First-principles data

Compound  Symmetry  Case  Method  Result  measured
copper(I) tetracyanoborate  P-43m, #215  -  LDA  calculated minimum direct band gap 3.394 eV  -
Cs$_2$SiH$_6$  Fm-3m, #225  uniaxial [001] strain of -2%  HSE  calculated minimum direct band gap 3.767 eV; energy relative to the unstrained structure 0.545 meV atom⁻¹; stress along the uniaxial loading direction (positive for tension) -0.438 GPa  -
Ba3GeS4  P4/mmm  -  LDA  calculated minimum direct band gap 1.345 eV  -
Sn$_2$H$_2$Cl$_4$  P2$_1$/c, #14  biaxial ε$_∥$ = +1%, (001) plane  HSE  calculated minimum direct band gap 4.366 eV  -
PtS$_2$O$_8$  C2/m, #12  -  TM  calculated minimum direct band gap 2.156 eV  -
Al$_5$As$_4$Bi  I-4, #82  -  LDA  calculated minimum direct band gap 1.231 eV  -
diniobium pentoxide  C2/m, #12  [100]–[010] shear strain: +2.25%  LMBJ  calculated minimum direct band gap 3.677 eV  unstrained Nb2O5 (orthorhombic, Pbam): band gap = 3.5 eV
pyrite-type platinum dinitride  -  biaxial ε$_∥$ = +0.8%, (001) plane  LDA  calculated minimum direct band gap 1.709 eV  -
GaScLa$_2$O$_6$  C2/m, #12  using the La$_2$ScAlO$_6$ cell parameters  GGA-PBEsol  calculated minimum direct band gap 4.283 eV  -
AsSe$_2$  C2, #5  -  r2SCAN+D3(BJ)  calculated minimum direct band gap 1.438 eV  -
CH$_8$AsN$_3$O$_4$  P2$_1$/c, #14  8 GPa  rVV10  calculated minimum direct band gap 3.433 eV  -
Cd4Ga6O12S  I-43m  -  GGA-PBEsol  calculated minimum direct band gap 1.953 eV  -